* SiOCH, modeled as methylated amorphous SiO2 with 2.8 Si-CH3 and 1.4 OH per nm², reaction O-H* + Ru(C6H6)(chd) → O-Ru(C6H6)(chd·H)* (Ru(C6H6)(chd) = (benzene)(1,3-cyclohexadiene)ruthenium), supercell area of 1.45 nm²: optB88-vdW//r2SCAN+rVV10 (remark: r2SCAN+rVV10 missed its lab check on barriers; a lower path may exist; one patch of a glass that a learned potential made; the slab may have a lower form) activation energy Ea referenced to the adsorbed state 0.94 eV, transition-state level, with the zero of energy at the separated reactants -0.03 eV
* Si(100)-(2×1), with one H on each dimer atom, reaction Si-H* + Si2Cl6 → Si-Cl* + SiH(SiCl3)Cl2, 1.18 nm² cell: rev-vdW-DF2//r2SCAN+rVV10 (remark: r2SCAN+rVV10 missed its lab check on barriers) activation energy Ea referenced to the adsorbed state 1.35 eV, transition-state level, with the zero of energy at the separated reactants 0.89 eV